formula  symmetry  method  result
tetragonal Ca2CoNPt  P4/mmm  PET-OMat-S (machine-learned potential)  lowest optical phonon at the zone centre (negative if imaginary) 55.03 cm⁻¹
tetragonal AgHfZr  I4mm  MACE-MPA-0 (machine-learned potential)  volume 21 Å³/atom